Compound	System	Functional	Remark	Result
wurtzite AlN doped with 16.7% Gd on the cation sites	(0001) film at 0% biaxial strain, one quasi-random Al40Gd8N48 cell, single domain	DFT (LDA)	not checked against measurements	elastic constant C11 307 GPa; elastic constant C12 140 GPa; elastic constant C13 121 GPa; elastic constant C33 290 GPa; elastic constant C44 88 GPa
polar orthorhombic (Pca21) HfO2 with Ca on 3.12% of the cation sites and compensating vacancies on 1.56% of the O sites	(111) film at 0% biaxial strain, one quasi-random Hf31CaO63 cell, single domain, axis 1 the long one and 3 along the polarization as counted from fluorite	DFT-PBEsol	not checked against measurements	elastic constant C11 375 GPa; elastic constant C22 382 GPa; elastic constant C33 380 GPa; elastic constant C23 128 GPa; elastic constant C13 118 GPa; elastic constant C12 148 GPa
polar orthorhombic Hf₀.₅Zr₀.₅O₂ whose cation sites are 12.5% Gd and 6.25% Ti, with 3.12% of the O sites vacant to compensate	stress-free, one quasi-random Hf13Zr13Gd4Ti2O62 cell, single domain, axis 1 the long one and 3 along the polarization as counted from fluorite	r2SCAN+rVV10	not checked against measurements; the polar phase is strongly distorted	elastic constant C11 349 GPa; elastic constant C22 386 GPa; elastic constant C33 382 GPa; elastic constant C23 130 GPa; elastic constant C13 112 GPa; elastic constant C12 143 GPa
polar orthorhombic ZrO₂ (space group 29) with a cation-site Ce fraction of 12.5%	(001) film at +2% biaxial strain, one quasi-random Zr28Ce4O64 cell, single domain, axis 1 the long one and 3 along the polarization as counted from fluorite	r2SCAN+rVV10	not checked against measurements	elastic constant C11 233 GPa; elastic constant C22 347 GPa; elastic constant C33 331 GPa; elastic constant C23 112 GPa; elastic constant C13 72 GPa; elastic constant C12 74 GPa
wurtzite ZnO doped with 33.3% Mg on the cation sites	(0001) film at 0% biaxial strain, one quasi-random Zn32Mg16O48 cell, single domain	DFT-PBEsol	not checked against measurements	elastic constant C11 197 GPa; elastic constant C12 115 GPa; elastic constant C13 102 GPa; elastic constant C33 190 GPa; elastic constant C44 40 GPa
HfO₂, polar orthorhombic phase (Pca21)	(001) film at +2% biaxial strain, single domain, axis 1 the long one and 3 along the polarization as counted from fluorite	DFT (LDA)	not checked against measurements	elastic constant C11 337 GPa; elastic constant C22 396 GPa; elastic constant C33 366 GPa; elastic constant C23 120 GPa; elastic constant C13 100 GPa; elastic constant C12 114 GPa
wurtzite Al0.83Sc0.17N with O on 6.25% of the anion sites and compensating vacancies on 2.08% of the cation sites	stress-free, one quasi-random Al39Sc8N45O3 cell, single domain	DFT-r2SCAN	not checked against measurements	elastic constant C11 338 GPa; elastic constant C12 139 GPa; elastic constant C13 119 GPa; elastic constant C33 265 GPa; elastic constant C44 107 GPa
wurtzite AlN with Sr on 12.5% of the cation sites and Zr on 12.5% of the cation sites	stress-free, one quasi-random Al36Sr6Zr6N48 cell, single domain	DFT-HSE06	not checked against measurements	elastic constant C11 278 GPa; elastic constant C12 125 GPa; elastic constant C13 108 GPa; elastic constant C33 255 GPa; elastic constant C44 81 GPa
wurtzite Al₀.₆₇Sc₀.₃₃N doped with 4.17% Y on the cation sites	stress-free, one quasi-random Al30Sc16Y2N48 cell, single domain	DFT (LDA)	not checked against measurements	elastic constant C11 297 GPa; elastic constant C12 160 GPa; elastic constant C13 140 GPa; elastic constant C33 175 GPa; elastic constant C44 101 GPa
wurtzite GaN with Zn on 16.7% of the cation sites and Zr on 16.7% of the cation sites	stress-free, one quasi-random Ga32Zn8Zr8N48 cell, single domain	DFT (LDA)	not checked against measurements	elastic constant C11 295 GPa; elastic constant C12 141 GPa; elastic constant C13 121 GPa; elastic constant C33 269 GPa; elastic constant C44 74 GPa
wurtzite Al₀.₆₇Sc₀.₃₃N doped with 8.33% La on the cation sites	(0001) film at +3% biaxial strain, one quasi-random Al28Sc16La4N48 cell, single domain	r2SCAN+rVV10	not checked against measurements	elastic constant C11 232 GPa; elastic constant C12 122 GPa; elastic constant C13 123 GPa; elastic constant C33 162 GPa; elastic constant C44 98 GPa
wurtzite GaN doped with 16.7% B on the cation sites	(0001) film at 0% biaxial strain, one quasi-random Ga40B8N48 cell, single domain	r2SCAN+rVV10	not checked against measurements	elastic constant C11 406 GPa; elastic constant C12 144 GPa; elastic constant C13 102 GPa; elastic constant C33 396 GPa; elastic constant C44 109 GPa
wurtzite ZnO doped with 25% Cd on the cation sites	stress-free, one quasi-random Zn36Cd12O48 cell, single domain	DFT-r2SCAN	not checked against measurements	elastic constant C11 185 GPa; elastic constant C12 121 GPa; elastic constant C13 108 GPa; elastic constant C33 184 GPa; elastic constant C44 32 GPa
wurtzite AlN doped with 8.33% Ga on the cation sites	stress-free, one quasi-random Al44Ga4N48 cell, single domain	DFT-PBEsol	not checked against measurements	elastic constant C11 375 GPa; elastic constant C12 135 GPa; elastic constant C13 105 GPa; elastic constant C33 360 GPa; elastic constant C44 109 GPa
Hf₀.₅Zr₀.₅O₂, polar orthorhombic phase (Pca21)	(011) film at +1% biaxial strain, one quasi-random Hf16Zr16O64 cell, single domain, axis 1 the long one and 3 along the polarization as counted from fluorite	r2SCAN+rVV10	not checked against measurements	elastic constant C11 352 GPa; elastic constant C22 387 GPa; elastic constant C33 381 GPa; elastic constant C23 122 GPa; elastic constant C13 97 GPa; elastic constant C12 132 GPa
polar orthorhombic (Pca21) Hf0.5Zr0.5O2 with Y on 12.5% of the cation sites and compensating vacancies on 3.12% of the O sites	stress-free, one quasi-random Hf14Zr14Y4O62 cell, single domain, axis 1 the long one and 3 along the polarization as counted from fluorite	DFT-HSE06	not checked against measurements	elastic constant C11 315 GPa; elastic constant C22 387 GPa; elastic constant C33 390 GPa; elastic constant C23 131 GPa; elastic constant C13 100 GPa; elastic constant C12 132 GPa
Zn-V co-doped wurtzite AlN with 4.17% Zn and 2.08% V on the cation sites	stress-free, one quasi-random Al45Zn2VN48 cell, single domain	DFT-HSE06	not checked against measurements	elastic constant C11 392 GPa; elastic constant C12 140 GPa; elastic constant C13 111 GPa; elastic constant C33 365 GPa; elastic constant C44 117 GPa
polar orthorhombic (Pca21) ZrO2 with In on 6.25% of the cation sites and compensating vacancies on 1.56% of the O sites	(111) film at +2% biaxial strain, one quasi-random Zr30In2O63 cell, single domain, axis 1 the long one and 3 along the polarization as counted from fluorite	DFT-r2SCAN	not checked against measurements	elastic constant C11 252 GPa; elastic constant C22 353 GPa; elastic constant C33 361 GPa; elastic constant C23 111 GPa; elastic constant C13 68 GPa; elastic constant C12 88 GPa
wurtzite AlN doped with 33.3% Sb on the cation sites	stress-free, one quasi-random Al32Sb16N48 cell, single domain	r2SCAN+rVV10	not checked against measurements; the gap is narrow, which makes responses unsure	elastic constant C11 245 GPa; elastic constant C12 97 GPa; elastic constant C13 81 GPa; elastic constant C33 263 GPa; elastic constant C44 74 GPa
wurtzite GaN with Li on 2.08% of the cation sites and Ti on 4.17% of the cation sites	stress-free, one quasi-random Ga45Ti2LiN48 cell, single domain	DFT-r2SCAN	not checked against measurements	elastic constant C11 345 GPa; elastic constant C12 130 GPa; elastic constant C13 97 GPa; elastic constant C33 371 GPa; elastic constant C44 93 GPa
polar Pca2₁ HfO₂ containing Sc on 18.8% of cation sites together with compensating O-site vacancies on 4.69% of O sites	stress-free, one quasi-random Hf26Sc6O61 cell, single domain, axis 1 the long one and 3 along the polarization as counted from fluorite	DFT-PBEsol	not checked against measurements; the polar phase is strongly distorted; a more distorted form of the stress-free polar phase is lower	elastic constant C11 316 GPa; elastic constant C22 378 GPa; elastic constant C33 390 GPa; elastic constant C23 123 GPa; elastic constant C13 91 GPa; elastic constant C12 122 GPa
wurtzite-type AlN containing Ge at 12.5% of cation sites and charge-balancing cation vacancies at 4.17% of cation sites	stress-free, one quasi-random Al40Ge6N48 cell, single domain	DFT-r2SCAN	not checked against measurements	elastic constant C11 372 GPa; elastic constant C12 125 GPa; elastic constant C13 95 GPa; elastic constant C33 355 GPa; elastic constant C44 112 GPa
Sr-Zr co-doped wurtzite AlN with 8.33% Sr and 8.33% Zr on the cation sites	stress-free, one quasi-random Al40Sr4Zr4N48 cell, single domain	DFT (LDA)	not checked against measurements	elastic constant C11 307 GPa; elastic constant C12 137 GPa; elastic constant C13 117 GPa; elastic constant C33 283 GPa; elastic constant C44 89 GPa
Mg-Ti co-doped wurtzite AlN with 8.33% Mg and 8.33% Ti on the cation sites	(0001) film at 0% biaxial strain, one quasi-random Al40Mg4Ti4N48 cell, single domain	r2SCAN+rVV10	not checked against measurements	elastic constant C11 368 GPa; elastic constant C12 142 GPa; elastic constant C13 116 GPa; elastic constant C33 312 GPa; elastic constant C44 112 GPa
wurtzite AlN doped with 16.7% Fe on the cation sites	stress-free, one quasi-random Al40Fe8N48 cell, single domain	r2SCAN+rVV10	not checked against measurements; an electronic state is unsure	elastic constant C11 376 GPa; elastic constant C12 143 GPa; elastic constant C13 118 GPa; elastic constant C33 356 GPa; elastic constant C44 108 GPa
polar orthorhombic (Pca21) ZrO2 with Zn on 3.12% of the cation sites and compensating vacancies on 1.56% of the O sites	(111) film at 0% biaxial strain, one quasi-random Zr31ZnO63 cell, single domain, axis 1 the long one and 3 along the polarization as counted from fluorite	DFT (LDA)	not checked against measurements	elastic constant C11 372 GPa; elastic constant C22 375 GPa; elastic constant C33 368 GPa; elastic constant C23 129 GPa; elastic constant C13 122 GPa; elastic constant C12 151 GPa
Be-Ge co-doped wurtzite GaN with 8.33% Be and 8.33% Ge on the cation sites	stress-free, one quasi-random Ga40Be4Ge4N48 cell, single domain	r2SCAN+rVV10	not checked against measurements	elastic constant C11 368 GPa; elastic constant C12 133 GPa; elastic constant C13 95 GPa; elastic constant C33 399 GPa; elastic constant C44 99 GPa
polar orthorhombic (Pca21) Hf0.5Zr0.5O2 with Sn on 18.8% of the cation sites	stress-free, one quasi-random Hf13Zr13Sn6O64 cell, single domain, axis 1 the long one and 3 along the polarization as counted from fluorite	DFT (LDA)	not checked against measurements	elastic constant C11 319 GPa; elastic constant C22 385 GPa; elastic constant C33 364 GPa; elastic constant C23 121 GPa; elastic constant C13 80 GPa; elastic constant C12 130 GPa
ZnO (wurtzite)	(0001) film at -3% biaxial strain, single domain	DFT-PBEsol	not checked against measurements	elastic constant C11 206 GPa; elastic constant C12 135 GPa; elastic constant C13 125 GPa; elastic constant C33 279 GPa; elastic constant C44 30 GPa
wurtzite AlN with Mg on 8.33% of the cation sites and Ta on 4.17% of the cation sites	stress-free, one quasi-random Al42Mg4Ta2N48 cell, single domain	DFT-PBEsol	not checked against measurements	elastic constant C11 344 GPa; elastic constant C12 133 GPa; elastic constant C13 112 GPa; elastic constant C33 299 GPa; elastic constant C44 103 GPa
wurtzite AlN with Mg on 12.5% of the cation sites and Ge on 12.5% of the cation sites	stress-free, one quasi-random Al36Mg6Ge6N48 cell, single domain	DFT-PBEsol	not checked against measurements	elastic constant C11 343 GPa; elastic constant C12 127 GPa; elastic constant C13 100 GPa; elastic constant C33 322 GPa; elastic constant C44 100 GPa
wurtzite ZnO with 2.08% of the anions replaced by Se	stress-free, Zn48O47Se cell, single domain	DFT-PBEsol	not checked against measurements; the gap is narrow, which makes responses unsure	elastic constant C11 198 GPa; elastic constant C12 121 GPa; elastic constant C13 107 GPa; elastic constant C33 213 GPa; elastic constant C44 36 GPa